compound; space group; method; result
monoclinic europium uranium iodide EuUI₆; C2/c; r2SCAN+rVV10; volume 45 Å^3/atom
tetragonal VAu₃ intermetallic; P4/mmm; r²SCAN; "hyperbolic bandwidth 0.00 eV; avg. Im ε_inter for λ from 800 to 2500 nm 37"